With DFT (r2SCAN), we obtain for Ca3ScAlSb4 in P1 a V/N of 29.4 Å³ per atom. With r2SCAN+rVV10, we obtain for AuSiNS in P21/c a V/N of 16.8 Å³ per atom. Calculations on Cu3FeGa2Rh2O9 in P-6m2 with r2SCAN+U yield a theoretical band gap of 0.61 eV. Calculations on BiAuO(SO4) in Pbca with r2SCAN+rVV10 yield a ΔHf of -1.16 eV/atom. With DFT-PBEsol, we obtain for YMnB2 in Pnma a magnetic moment per atom of 0.00 μB per atom. With r2SCAN+U, we obtain for CrMoO3 in P-3 a maximum local magnetic moment of 2.44 μ_B, a net magnetization of 0.00 T and a FM stabilisation energy against the most favourable competing order of -184 meV per magnetic atom. Calculations on MgSiO3 in Pnma with DFT (r2SCAN) yield a ΔHf of -2.80 eV/atom. In experiments on it, the formation enthalpy is -1457 kJ/mol (Mg-perovskite, 298 K). Calculations on Fe9Ti3O16 in C2 with r2SCAN+U yield a magnetic moment per atom of 1.00 μB per atom. With DFT (r2SCAN), we obtain for Si4CN4 in Pna21 (spin-unpolarized) a ΔHf of -1.01 eV/atom. With r2SCAN+rVV10, we obtain for TlSbTe2 in R-3m a bulk elastic modulus of 31 GPa. Calculations on LiMnO2 in I41/a with r2SCAN+U yield a mass per unit volume of 4.24 g/cc and a formation energy with respect to competing phases of 37 meV per atom. Experiment gives LiMnO2 (orthorhombic, Pmmn) a density of 4.2 g/cm³. Calculations on Co3ZnGa3 in Pmmm with DFT (r2SCAN) yield a magnetic moment per atom of 0.00 μB per atom. Calculations on Cu8Cr4Ge3O16 in P2/m with r2SCAN+U yield a theoretical band gap of 1.69 eV. Calculations on Mo2O5 in C2/c with r2SCAN+U yield a bulk elastic modulus of 55 GPa. With DFT (r2SCAN), we obtain for LaAu3C3 in R-3m a magnetic moment per atom of 0.00 μB per atom. Calculations on CuZn9O10 in P1 with r2SCAN+U+rVV10 yield a mass per unit volume of 5.77 g/cc and a formation energy with respect to competing phases of 38 meV per atom.